Calculated properties

r²SCAN ΔSCF on r²SCAN+rVV10 geometries predicts that a surface Ru atom (bonded to 9 Ru, and to Br of the adsorbate; 1.2 Å below the adsorbate-free surface's top heavy atom; one of 2 alike) beside reacted TiBr4 (split into Br3Ti (on O and Ru) and Br (on Ru)) on Ru(0001)-p(2×2)-O (θ = 1/4, hcp sites) (coverage 0.99 × 10¹⁴ cm⁻²) (remark: its lab check passed, but had no case like this; other products may be lower) has a Ru 3d5/2 core-level binding energy relative to E_F (calibrated against one experimental peak) of 279.57 eV, a Ru 3d5/2 relative binding energy (substrate line set to zero) of -0.43 eV, an initial-state part of BE(Ru 3d5/2) − BE(substrate Ru 3d5/2) of -0.38 eV and a Ru 3d5/2 final-state shift vs. the substrate line of -0.05 eV.